Computed values

ordered inverse spinel MgGa2O4 (P4_122); hybrid DFT (HSE06); calculated minimum direct energy gap 4.90 eV; calculated band gap in the presence of spin-orbit coupling 4.76 eV; crystallographic density D_x 5.35 g/cc; energy relative to competing phases -42 meV per atom [experimental value: MgGa2O4 (inverse spinel, Fd-3m): density = 5.33 g/cm³]
triclinic C8P4N12S8 (P-1); hybrid DFT (HSE06); calculated minimum direct energy gap 4.45 eV
orthorhombic Na2MgCl4 (Pbam); hybrid DFT (HSE06); calculated minimum direct energy gap 6.48 eV
orthorhombic MgSe2 (Pnnm); hybrid DFT (HSE06); calculated minimum direct energy gap 2.18 eV
BaHgO2 (P63/mcm); r2SCAN+rVV10; calculated minimum direct energy gap 2.65 eV
ZnSbO3Cl (R-3); hybrid DFT (HSE06); calculated minimum direct energy gap 1.68 eV; calculated band gap in the presence of spin-orbit coupling 1.64 eV
NiNbF8 (P2/c); hybrid DFT (HSE06); calculated minimum direct energy gap 2.25 eV; calculated band gap in the presence of spin-orbit coupling 2.23 eV
FeAsO4·H2O (C2/c); r2SCAN+U; calculated minimum direct energy gap 2.41 eV
monoclinic PbZr2O6 (P2_1/c); hybrid DFT (HSE06); calculated minimum direct energy gap 2.96 eV
orthorhombic HfTa2O7 (Ima2); hybrid DFT (HSE06); calculated minimum direct energy gap 4.56 eV
Ga8O11F2 (C2/m); hybrid DFT (HSE06); calculated minimum direct energy gap 4.15 eV; calculated band gap in the presence of spin-orbit coupling 4.15 eV
LuYSc2O6 (R-3); hybrid DFT (HSE06); calculated minimum direct energy gap 6.37 eV
Mn5Sc2O8 (Cmmm); hybrid DFT (HSE06); calculated minimum direct energy gap 4.00 eV; crystallographic density D_x 4.72 g/cc; energy relative to competing phases 81 meV per atom
rhombohedral Li3GaO3 (R-3); hybrid DFT (HSE06); calculated minimum direct energy gap 5.81 eV; calculated band gap in the presence of spin-orbit coupling 5.81 eV
orthorhombic SrLaAl2O5F (Cmcm); hybrid DFT (HSE06); calculated minimum direct energy gap 5.20 eV; calculated band gap in the presence of spin-orbit coupling 5.20 eV
monoclinic K3NaSn2S6 (C2/m); hybrid DFT (HSE06); calculated minimum direct energy gap 2.73 eV; calculated band gap in the presence of spin-orbit coupling 2.54 eV
monoclinic Cs4Mg3As2S2 (P2); HSE06+D3; calculated minimum direct energy gap 1.89 eV; calculated band gap in the presence of spin-orbit coupling 1.85 eV; crystallographic density D_x 4.17 g/cc; energy relative to competing phases 134 meV per atom
Rb2Ba3Si4Te4O24 (R-3); hybrid DFT (HSE06); calculated minimum direct energy gap 5.43 eV
trigonal KCuCr2O4 (P-3m1); r2SCAN+U; calculated minimum direct energy gap 2.76 eV
hexagonal ZnS; DFT (r2SCAN); calculated minimum direct energy gap 2.78 eV [experimental value: band gap = 3.91 eV (2H, 2 K, gap at Gamma)]
Pb3TiO6 (Cmc21); hybrid DFT (HSE06); calculated minimum direct energy gap 2.14 eV
enargite-type Cu3PS4; hybrid DFT (HSE06); calculated minimum direct energy gap 2.34 eV
La4Bi2MgO4 (I4/mmm); hybrid DFT (HSE06); calculated minimum direct energy gap 0.59 eV
monoclinic Sr2BiScO6 (P2_1/c); r2SCANh; calculated minimum direct energy gap 3.71 eV; calculated band gap in the presence of spin-orbit coupling 3.67 eV; crystallographic density D_x 6.37 g/cc; energy relative to competing phases -60 meV per atom